Calculated properties

At the r2SCAN meta-GGA level, Al2Ni9V in P4/mmm shows a spectral extent of optical hyperbolicity of 0.00 eV and an average interband dielectric loss factor ε″ over the 800–2500 nm band of 60.

According to r2SCAN meta-GGA, AlAu2Mg6 in Immm has a spectral extent of optical hyperbolicity of 0.00 eV and an average interband dielectric loss factor ε″ over the 800–2500 nm band of 85.

At the r2SCAN meta-GGA level, Cu3IrZr4 in R-3m shows a spectral extent of optical hyperbolicity of 0.00 eV and an average interband dielectric loss factor ε″ over the 800–2500 nm band of 48.

According to r2SCAN meta-GGA, Al4Sn2Sr3 in P-62m has a spectral extent of optical hyperbolicity of 0.00 eV and an average interband dielectric loss factor ε″ over the 800–2500 nm band of 33.

According to r2SCAN meta-GGA, Ir3La3Si7 in Amm2 has a spectral extent of optical hyperbolicity of 0.00 eV and an average interband dielectric loss factor ε″ over the 800–2500 nm band of 36.

According to r²SCAN+rVV10, Au5Sb4 in I4/m has a spectral extent of optical hyperbolicity of 0.00 eV and an average interband dielectric loss factor ε″ over the 800–2500 nm band of 52.

According to r2SCAN meta-GGA, Pt2RuY3 in Cmmm has a spectral extent of optical hyperbolicity of 0.00 eV and an average interband dielectric loss factor ε″ over the 800–2500 nm band of 38.

At the r2SCAN meta-GGA level, S8YbZr4 in R-3m shows a spectral extent of optical hyperbolicity of 0.07 eV and an average interband dielectric loss factor ε″ over the 800–2500 nm band of 6.4.

According to r2SCAN meta-GGA, FeCu4Zn5 in P4/mmm has a spectral extent of optical hyperbolicity of 0.00 eV and an average interband dielectric loss factor ε″ over the 800–2500 nm band of 23.

At the r2SCAN meta-GGA level, Sr2NbO4 in I4/mmm shows a spectral extent of optical hyperbolicity of 0.58 eV and an average interband dielectric loss factor ε″ over the 800–2500 nm band of 1.8.

At the r2SCAN meta-GGA level, IrTi3 in Immm shows a spectral extent of optical hyperbolicity of 0.00 eV and an average interband dielectric loss factor ε″ over the 800–2500 nm band of 39.

At the r2SCAN meta-GGA level, Pd4ScSn3Sr2 in P-4m2 shows a spectral extent of optical hyperbolicity of 0.00 eV and an average interband dielectric loss factor ε″ over the 800–2500 nm band of 35.

At the r2SCAN meta-GGA level, Cu5ZnAl2 in I4/mmm shows a spectral extent of optical hyperbolicity of 0.00 eV and an average interband dielectric loss factor ε″ over the 800–2500 nm band of 18.

At the r2SCAN meta-GGA level, Hf2MgZn3 in P4/mmm shows a spectral extent of optical hyperbolicity of 0.00 eV and an average interband dielectric loss factor ε″ over the 800–2500 nm band of 36.

According to r2SCAN meta-GGA, NbCuZn in P21/m has a spectral extent of optical hyperbolicity of 0.00 eV and an average interband dielectric loss factor ε″ over the 800–2500 nm band of 48.

According to r2SCAN meta-GGA, Ba2In7Ge in P-4m2 has a spectral extent of optical hyperbolicity of 0.00 eV and an average interband dielectric loss factor ε″ over the 800–2500 nm band of 31.

According to r2SCAN meta-GGA, CaGa3Rh in I4mm has a spectral extent of optical hyperbolicity of 0.00 eV and an average interband dielectric loss factor ε″ over the 800–2500 nm band of 41.

According to r2SCAN meta-GGA, Ni8Sc3Y in P3m1 has a spectral extent of optical hyperbolicity of 0.00 eV and an average interband dielectric loss factor ε″ over the 800–2500 nm band of 56.

At the r2SCAN meta-GGA level, RhGaSn3 in C2/m shows a spectral extent of optical hyperbolicity of 0.00 eV and an average interband dielectric loss factor ε″ over the 800–2500 nm band of 46.

According to r2SCAN meta-GGA, Ba2In4NiRh in Amm2 has a spectral extent of optical hyperbolicity of 0.00 eV and an average interband dielectric loss factor ε″ over the 800–2500 nm band of 33.

According to r²SCAN+rVV10, CuPdTe4 in P2/m has a spectral extent of optical hyperbolicity of 0.00 eV and an average interband dielectric loss factor ε″ over the 800–2500 nm band of 35.

At the r2SCAN meta-GGA level, AsIn3S2 in Immm shows a spectral extent of optical hyperbolicity of 0.00 eV and an average interband dielectric loss factor ε″ over the 800–2500 nm band of 19.

At the r2SCAN meta-GGA level, CaPt2Ti in P4/mmm shows a spectral extent of optical hyperbolicity of 0.16 eV and an average interband dielectric loss factor ε″ over the 800–2500 nm band of 33.

At the r2SCAN meta-GGA level, AlMg2Sn in I4/mmm shows a spectral extent of optical hyperbolicity of 0.00 eV and an average interband dielectric loss factor ε″ over the 800–2500 nm band of 24.

At the r2SCAN meta-GGA level, AgLaO3 in R-3c shows a spectral extent of optical hyperbolicity of 0.00 eV and an average interband dielectric loss factor ε″ over the 800–2500 nm band of 11.

According to r2SCAN meta-GGA, TiNbMo2 in P4/mmm has a spectral extent of optical hyperbolicity of 0.00 eV and an average interband dielectric loss factor ε″ over the 800–2500 nm band of 36.

According to r2SCAN meta-GGA, AgIr2Zn3 in Cmmm has a spectral extent of optical hyperbolicity of 0.00 eV and an average interband dielectric loss factor ε″ over the 800–2500 nm band of 25.

At the r2SCAN meta-GGA level, Ga2LaRh in Cmmm shows a spectral extent of optical hyperbolicity of 0.00 eV and an average interband dielectric loss factor ε″ over the 800–2500 nm band of 32.

At the r2SCAN meta-GGA level, Y2Mg2Fe in I4/mmm shows a spectral extent of optical hyperbolicity of 0.00 eV and an average interband dielectric loss factor ε″ over the 800–2500 nm band of 34.

According to r2SCAN meta-GGA, ScMg3Pt4 in Pmma has a spectral extent of optical hyperbolicity of 0.00 eV and an average interband dielectric loss factor ε″ over the 800–2500 nm band of 31.

At the r²SCAN+rVV10 level, Bi2CsGa2 in I4/mmm shows a spectral extent of optical hyperbolicity of 0.70 eV and an average interband dielectric loss factor ε″ over the 800–2500 nm band of 2.5.

According to r2SCAN meta-GGA, MgHf in P4/nmm has a spectral extent of optical hyperbolicity of 0.00 eV and an average interband dielectric loss factor ε″ over the 800–2500 nm band of 35.